At the r2SCAN + harmonic transition-state theory level, Si dangling bond back-bonded to two Si and one O near the Al₂O₃/Si(001) interface (0.6 Å into the Si from interface 1, the upper (001) face of Si against Al2O3, total charge 0, reaction: Si-H → bare Si + H in a nearby bond) (remark: one path at one site in one model; more than one step, with one saddle converged; only H's modes are counted; no tunnelling; the same calculation in HSE06 missed its lab check) shows a deuterium kinetic isotope effect (kH/kD) on the forward rate constant at 125 °C of 1.9, a deuterium kinetic isotope effect (kH/kD) on the forward rate constant at 400 °C of 1.6, a reverse-rate isotope ratio, H over D, at T = 125 °C of 1.8 and a reverse-rate isotope ratio, H over D, at T = 400 °C of 1.5.

According to CCSD(T)//ωB97X-D3(BJ), the gas-phase dissociative electron attachment e⁻ + BH2(OiPr) → BH(OiPr) + H⁻ (remark: not checked against measurements) has a thermochemical threshold at 0 K of 3.70 eV.

At the HSE06 on r2SCAN geometries level, an O atom (bonded to 1 Ga and 3 Zn; 3.37 Å from the defect) at interstitial H (charge +1; as a hydroxyl; nearest metals Zn at 2.3 Å, Zn at 2.4 Å, Zn at 2.5 Å, Zn at 2.7 Å and Zn at 2.7 Å) in amorphous Ga-Zn oxide (Ga:Zn = 1:5) (remark: such values missed their lab check; a learned potential made the glass; includes a lasting rearrangement of the glass) shows a C_Q(¹⁷O) of -3.25 MHz.

According to r2SCAN + transition-state theory with a kT/h prefactor, a Si dangling bond (backed by two N and one O) near the interface of Si4O5N2 on Si(001) (4.1 Å into the amorphous Si4O5N2 from interface 1, total charge 0, reaction: Si-H + HF → Si-F + H2) (remark: one path at one site in one model; an end point may not be fully relaxed; more than one step, with one saddle converged; not checked against measurements) has a log10(k_forward [s⁻¹]), ZPE included, at 125 °C of 1.2 and a log10(k_forward [s⁻¹]), ZPE included, at 400 °C of 6.2.

At the r²SCAN level, an O atom (bonded to 1 In and 2 Ga; 3.70 Å from the defect) at an O vacancy (charge +2; the missing O was bonded to 2 In and 1 Ga; nearest metals Ga at 2.2 Å, In at 2.5 Å, In at 2.6 Å, Ga at 3.1 Å and In at 3.4 Å) in In-Ga-Zn oxide (amorphous, 1:4:1 metal atomic ratio) (remark: such values missed their lab check; a learned potential made the glass) shows a C_Q(¹⁷O) of 6.48 MHz and an electric field gradient asymmetry parameter of 0.30.

According to LAK on r2SCAN geometries, Ge (Fd-3m) with Sn on 1.85% of the Ge sites (8.1×10²⁰ cm⁻³) (periodic array of neutral dopants, at the undoped r2SCAN lattice, no spin-orbit coupling, conduction band edge taken at L) (remark: not checked against measurements) has an undoped-host Γ-valley offset EΓ − Ec of 0.032 eV, a Δ(EΓ − Ec) of the Γ conduction valley on doping of -0.020 eV, an energy of the Δ valley (0.81 of the way from Γ to X) above the conduction band minimum in the undoped host of 0.300 eV and a Δ-valley shift with respect to the CB edge due to doping (valley at 0.81 of Γ→X) of -0.022 eV.

At the scalar-relativistic PBE0 level, an isolated pair of neutral O and Mo atoms (lowest electronic state found, relative to the separate atoms) (remark: not checked against measurements) shows a potential energy of interaction with the atoms 0.15 Å apart of 11007.6 eV, a potential energy of interaction with the atoms 0.2 Å apart of 6469.0 eV, a potential energy of interaction with the atoms 0.25 Å apart of 4067.4 eV, a potential energy of interaction with the atoms 0.3 Å apart of 2657.9 eV, a potential energy of interaction with the atoms 0.35 Å apart of 1803.6 eV and a potential energy of interaction with the atoms 0.4 Å apart of 1269.4 eV.

According to rev-vdW-DF2, Mo in place of one Co atom in the top plane of the ferromagnetic Co(0001) surface (remark: this method missed its lab check on pure metals) has a substitution energy ΔE_sub (Mo source: solid Mo, Co sink: bulk ferromagnetic Co) of 0.75 eV and an energy of segregation from the corresponding site 4.0 Å deep to this site (negative if favorable) of 0.15 eV.

According to HISS, silicon-site iridium (Ir_Si) in 4H-silicon carbide (h configuration on the Si sublattice, M(q = +1) = 0 μ_B, M(q = 0) = 1 μ_B) (remark: this method missed its lab check) has an ε(+1/0) − Ev of 2.01 eV and an Ec − ε(+1/0) of 1.67 eV.

At the RPBE//rev-vdW-DF2 level, the reaction AlCpCl* → Al(Cp)* + Cl* on Al/Rh-terminated RhAl(110) shows a transition-state energy relative to the adsorbed reactant of 0.21 eV.

According to PBEsol on HSE06 geometries, the hydrogen–phosphorus complex (Hᵢ–P_Si) in alpha-quartz silicon dioxide (charge -1, spin 1/2, about C1 symmetry, nucleus: Si with 4 O at 1.59 to 1.63 Å, 2.97 Å from the atom with the most spin) (remark: this charge is never the stable one) has a Voronoi spin population of the atom of 0.010 electrons.

According to HSE06 + transition-state theory with r2SCAN prefactors, missing oxygen atom in amorphous In-Zn oxide with an In-to-Zn atomic ratio of 1:3 (structure 1, 153 atoms per cell) (remark: a learned potential made the glass; not checked against measurements) has an activation energy for defect diffusion (charge +2, 100–400 °C) of 0.84 eV and a lg(D0 / cm² s⁻¹), charge state +2, Arrhenius fit over 100–400 °C of -1.8.

According to rev-vdW-DF2, NH₃ adsorbed on Mo(110) already carrying 1.7 (CH₃)₃CN adsorbates per square nanometre (A = 1.75 nm²) (remark: this method missed its lab check on clean surfaces) has an energy of adsorption (negative = exothermic) of -1.03 eV.

At the r2SCAN on r2SCAN+rVV10 geometries level, an isolated slab with 6 metal-atom layers built from bulk P21/c HfO₂ in the (1̄11) orientation (unpassivated, 44 Å² surface cell containing 1 Be_Hf and 1 oxygen vacancy, dopants mid-slab) (remark: not checked against measurements) shows a solution energy (taking up wurtzite BeO and giving off monoclinic HfO2) of 3.172 eV per Be and a magnitude of the doping-induced change in the vacuum-level step of 0.39 eV.

At the r2SCAN+rVV10 level, a short-circuited NbN(111)/ZnO(0001)/NbN(111) capacitor with a wurtzite film and Nb-terminated electrodes (8 cation layers thick, rock-salt NbN strained to match the film, single domain) (remark: the same calculation in HSE06 missed its lab check; an interface reacted; carriers spilled into the film in r2SCAN+rVV10, so barriers and fields reflect a pinned band edge, not the interface) shows an electron SBH at the interface on the tail side of the polarization vector of -1.01 eV, an electron Schottky barrier height with polarization pointing toward the interface of -0.01 eV, a Φp (P pointing away from the interface) of 2.20 eV and a hole SBH at the interface on the head side of the polarization vector of 1.19 eV.

According to PBE0-D3(BJ)/SMD//B3LYP-D4, the aqueous cleavage of the Si-H bond of Si(OH)3-H by HF (3 further explicit waters, etchant at 1 mol/L, associative path) (remark: this method missed its lab check) has a Gibbs free energy barrier at 25 °C (largest rise from the reactants or any preceding minimum) of 65.7 kJ/mol and a log10 of the per-bond transition state theory rate in s⁻¹ at 25 °C in 1 M etchant of 1.3.

At the HSE06 on r2SCAN geometries level, an O atom (bonded to 1 In and 3 Zn; 3.11 Å from the defect) at interstitial H (charge -1; as a hydroxyl; nearest metals Zn at 2.5 Å, Ga at 2.6 Å, Ga at 2.6 Å, Zn at 2.7 Å and In at 3.0 Å) in amorphous InGaZnO4 (remark: such values missed their lab check; a learned potential made the glass; it may ionize in a larger cell; metals trap two of the electrons, and in HSE06 such forms are almost never as stable as charge +1; includes a lasting rearrangement of the glass) shows a C_Q(¹⁷O) of 1.23 MHz.

At the r²SCAN level, a molybdenum interstitial (Moᵢ) in C-type dysprosium(III) oxide shows a Q_Bader(Mo), q = +6 of 2.76 e, a Q_Bader(Mo), q = +5 of 2.46 e, a Q_Bader(Mo), q = +4 of 2.12 e, a Q_Bader(Mo), q = +3 of 1.73 e, a Q_Bader(Mo), q = +2 of 1.33 e and a Q_Bader(Mo), q = +1 of 0.95 e.

At the r2SCAN+rVV10 level, the reaction 1/2 Cl2(g) → Cl(surface) on otherwise bare NiSi(010) slab (Pnma, with b the smallest lattice parameter) carrying 10.6 Cl adatoms per nm² (cell area 1.13 nm²) (remark: not checked against measurements; a rebuilt layer, which a real surface needn't reach; the starting surface has a lower form) shows a coverage-averaged reaction energy, 0 → this coverage of -2.07 eV and a mean ΔE_rxn from 7.1 nm⁻² up to this coverage of -1.73 eV.

At the optB88-vdW//rev-vdW-DF2 level, the reaction Ru(Me-amd)2* → Ru(Me-amd)* + Me-amd* on Ru(0001) (Me-amd: N,N'-dimethylacetamidinate) (remark: this method puts whole depositions too far uphill) shows a reaction energy at infinite separation of the adsorbed species of 0.04 eV.

According to ωB97M-V/SMD//B3LYP-D4, the reaction CH₃COOH + Ge(OH)₃(OGe(OH)₃) → Ge(OH)₃(OC(O)(CH₃)) + Ge(OH)₄ in aqueous solution (1 molar in pure water, molecules treated as undissociated, explicit solvent omitted) (remark: checked against only a few measurements) has a G(products) − G(reactants) at 25 °C of 4.3 kJ/mol and a ΔrE (electronic) of 11.2 kJ/mol.

At the rev-vdW-DF2 level, substitutional O at the Ti site 0.6 Å below the Si/Ti-terminated C54-TiSi₂(131) surface (lattice constants ordered a < b < c, oxygen displaced from the site upon relaxation) (remark: metastable, as the impurity lies lower away from the site) shows an O height above the topmost atoms of the clean surface of 0.76 Å, an off-site displacement of O of 2.02 Å, a nearest O–Si separation of 1.71 Å, an atoms-in-molecules (AIM) charge of oxygen of -1.58 e and a maximum host-atom displacement Δr_max of 0.24 Å.

At the ωB97X-D3(BJ) level, the bimolecular gas-phase abstraction step H + Zn(C₂H₅)₂ → Zn(C₂H₄)(C₂H₅) + H₂ shows a Hirshfeld atomic charge of zinc in product 1 of 0.46 e, a second-product H–H separation for the newly formed bond of 0.76 Å and a MBO of the newly formed H–H bond in the second product of 1.00.

At the transition-state theory on rev-vdW-DF2//r2SCAN+rVV10 level, the reaction [C8H10N]* + Ru(EtCp)2 → EtCp* + [C8H10N]Ru(EtCp)* (Ru(EtCp)2 = bis(ethylcyclopentadienyl)ruthenium) at a full inhibitor layer of N,N-dimethylaniline (bound by PhNMe2 → C8H10N* + ½ H2; 2.2 per nm²) on bare TiN(100) (1.78 nm² cell, gas at 10 Pa) (remark: not checked against measurements; from a constrained structure, not a true saddle; its electronic state is in doubt; with estimated vibrations) shows a log10 of the first-order rate constant for reaction of the adsorbed species, in s⁻¹, at 250 °C of -52.7.